{"formula": "HfUN2", "sg": "P4/mmm", "xc": "HSE06", "theoretical electronic band gap [eV]": 0.00}
{"formula": "N2SI2", "sg": "P21/c", "case": "sheet, 2 layers", "xc": "HSE06+D3(BJ)", "theoretical electronic band gap [eV]": 2.72}
{"formula": "AuPd₂RhBa₆", "sg": "R3, #146", "case": "Zn substituting for Rh (Zn(Rh)), substituted fraction x = 1/4", "xc": "MACE-MPA-0 (machine-learned potential)", "ΔE_sub [eV]": 0.26}
{"formula": "Ir8Cu", "sg": "I4/mmm", "xc": "PBEsol", "D(E) averaged from about 0.2 eV below to about 0.2 eV above EF [states/eV per atom]": 1.108, "VRH shear modulus G [GPa]": 185.3, "polycrystalline Young's modulus (Hill) [GPa]": 472.8, "stiffness matrix element C11 [GPa]": 612.1, "stiffness matrix element C12 [GPa]": 196.4, "stiffness matrix element C13 [GPa]": 243.7}
{"formula": "Ge₄Te₃SSe₄", "sg": "P1, #1", "xc": "PET-MAD-S 1.6+D3(BJ) (machine-learned potential)", "E_form [eV/atom]": -0.21}
{"formula": "BiHfMg", "sg": "I4/mmm, #139", "case": "Ti substituting for Hf (Ti(Hf)), substituted fraction x = 1/10", "xc": "r²SCAN+SOC", "D(E) averaged from about 0.4 eV below to about 0.4 eV above EF [states/eV per atom]": 0.438}
{"formula": "SnBa₄S₅", "sg": "I4/m, #87", "xc": "r²SCAN", "remark": "doubtful", "optical reflectivity at a wavelength of 589 nm [%]": 21.93, "extinction coefficient κ (λ = 589 nm)": 1.043}
{"formula": "Mo₈WNb₃", "sg": "Immm, #71", "case": "(001) surface plane, 14.2 Å thick film", "xc": "HSE06", "electron work function [eV]": 4.09}
{"formula": "WSiO₄", "sg": "I4₁md, #109", "xc": "PET-OMAD-S (machine-learned potential)", "highest Γ-point phonon frequency of the simulation cell [1/cm]": 885.2}
{"formula": "Fe12CoNiPt2", "sg": "I4/mmm", "xc": "PET-OMat-S (machine-learned potential)", "VRH shear modulus G [GPa]": 60.15, "polycrystalline Young's modulus (Hill) [GPa]": 160.7, "highest Γ-point phonon frequency of the simulation cell [1/cm]": 278.2, "Voigt-Reuss-Hill Poisson ratio ν_VRH": 0.336, "aggregate compressional wave velocity VP [km s⁻¹]": 4.961, "transverse acoustic velocity vT in polycrystalline form [km s⁻¹]": 2.465}
{"formula": "BaAgTeF", "sg": "P4/nmm", "case": "Zn substituting for Ag, 1 in 8", "xc": "vdW-DF-cx", "remark": "doubtful: it includes the strain energy of another functional's geometry", "ΔE_sub [eV]": 1.05}
{"formula": "Fr₂TeS₂", "sg": "Cmc2₁, #36", "case": "(110) surface plane, 12.8 Å thick film", "xc": "PBEsol", "conduction band minimum below the vacuum level [eV]": 2.24}
{"formula": "AlAgZr₂", "sg": "I4/mmm, #139", "xc": "PBEsol", "D(E) averaged from about 0.2 eV below to about 0.2 eV above EF [states/eV per atom]": 0.935, "average vF [10⁵ m/s]": 4.030}
{"formula": "NdH₂O₂Cl", "sg": "P2₁/m, #11", "xc": "GAM", "magnetic moment [μ_B/atom]": 0.50}
{"formula": "HgCd₄S₃Se₂", "sg": "Imm2, #44", "case": "(010) surface plane, 10.5 Å thick film", "xc": "HSE06", "mean distance to the closest neighbouring atom [Å]": 2.546, "z_max − z_min of the slab's atomic positions [Å]": 8.790, "smallest interatomic separation [Å]": 2.497}
{"formula": "Mg2Sc3Hf", "sg": "P4/mmm", "xc": "HSE06", "theoretical electronic band gap [eV]": 0.00}